Simulation summary

an I1 Pd1 Te1(001) slab (space group P4<sub>2</sub>/mmc) (slab thickness = 11.2 Å) was studied in LDA (remark: doubtful: it includes the strain energy of another functional's geometry), where its surface energy σ equals 0.31 J/m^2. an As2 Ga2 In3 Sb3(11-20) slab (space group R3m) (slab thickness = 8.8 Å) was studied in HSE06 (remark: doubtful: it includes the strain energy of another functional's geometry), where its surface energy σ equals 0.46 J/m^2. a Lu2 O5 Zr1(001) slab (space group Cmcm) (slab thickness = 5.4 Å) was studied in r2SCAN, where its surface energy σ equals 1.58 J/m^2. Within r2SCAN, the (010) surface of Al2SSe2 (space group Imm2) (11.3 Å film) is found to have a surface energy σ of 0.61 J/m^2. Within PBEsol, a Ge2 Ti2 V1(101) slab (space group P4/mbm) (slab thickness = 7.7 Å) is found to have a surface energy σ of 2.30 J/m^2. Within PBEsol, a FeB-type TiSi(110) slab (space group Pnma) (slab thickness = 9.5 Å) is found to have a surface energy σ of 2.09 J/m^2. Within PBEsol, a N1 O3 Sc3(010) slab (space group P2<sub>1</sub>/m) (slab thickness = 6.3 Å) is found to have a surface energy σ of 1.92 J/m^2. Within HSE06, an Ir1 Mn5(10-10) slab (space group P-62m) (slab thickness = 11.3 Å) (remark: doubtful: it includes the strain energy of another functional's geometry) is found to have a surface energy σ of 2.93 J/m^2. a Mn4 P2 Sc1(100) slab (space group P4<sub>2</sub>/mnm) (slab thickness = 13.5 Å) was studied in r2SCAN-L (remark: doubtful: it includes the strain energy of another functional's geometry), where its surface energy σ equals 2.42 J/m^2. Within r2SCAN, the (001) surface of Zr2RhNi6 (space group C2/m) (12.0 Å film) is found to have a surface energy σ of 2.35 J/m^2. Within r2SCAN, the (11-20) surface of VNiGa (space group P-6m2) (4.1 Å film) is found to have a surface energy σ of 1.94 J/m^2. Within r2SCAN+SOC, a Heusler ScCu<sub>2</sub>Ga(110) slab (space group Fm-3m) (slab thickness = 6.5 Å) is found to have a surface energy σ of 1.49 J/m^2. an Al5 Co1(10-10) slab (space group P-3m1) (slab thickness = 12.1 Å) was studied in PET-OMat-S (machine-learned potential), where its surface energy σ equals 0.97 J/m^2. Within HSE06, an Ag1 Au5 Sc6(010) slab (space group Cmmm) (slab thickness = 7.2 Å) (remark: doubtful: it includes the strain energy of another functional's geometry) is found to have a surface energy σ of 1.25 J/m^2. Within HSE06, a Bi1 Mg8(100) slab (space group I4/mmm) (slab thickness = 9.7 Å) (remark: doubtful: it includes the strain energy of another functional's geometry) is found to have a surface energy σ of 0.70 J/m^2. The (0001) surface of Li2NiO2 (space group P-3m1) (4.9 Å film) was studied in r2SCAN, where its surface energy σ equals 0.51 J/m^2. a Co5 V1(010) slab (space group Cmmm) (slab thickness = 10.5 Å) was studied in MACE-MPA-0 (machine-learned potential), where its surface energy σ equals 2.65 J/m^2. an Al4 Mo1 Ru1(010) slab (space group Cmmm) (slab thickness = 4.2 Å) was studied in LDA (VWN) (remark: doubtful: it includes the strain energy of another functional's geometry), where its surface energy σ equals 1.41 J/m^2. an Ir3 Ru1(11-20) slab (space group R-3m) (slab thickness = 12.1 Å) was studied in BLYP (remark: doubtful: it includes the strain energy of another functional's geometry), where its surface energy σ equals 2.36 J/m^2. Within TM, an Al2 Ca4 N1(110) slab (space group I4<sub>1</sub>/amd) (slab thickness = 8.5 Å) (remark: doubtful: it includes the strain energy of another functional's geometry) is found to have a surface energy σ of 1.08 J/m^2. a F6 K2 Ni1(110) slab (space group Fm-3m) (slab thickness = 11.4 Å) was studied in PBEsol, where its surface energy σ equals 0.19 J/m^2. an Au1 La1 Sn1(11-20) slab (space group P6<sub>3</sub>mc) (slab thickness = 9.5 Å) was studied in HSE03 (remark: doubtful: it includes the strain energy of another functional's geometry), where its surface energy σ equals 1.10 J/m^2. Within PBEsol, a rutile HfO<sub>2</sub>(001) slab (slab thickness = 8.0 Å) is found to have a surface energy σ of 2.19 J/m^2. Within EAM (force field), an Al3 Pt1 Ti2(10-10) slab (space group P6<sub>3</sub>/mmc) (slab thickness = 8.9 Å) is found to have a surface energy σ of 1.04 J/m^2.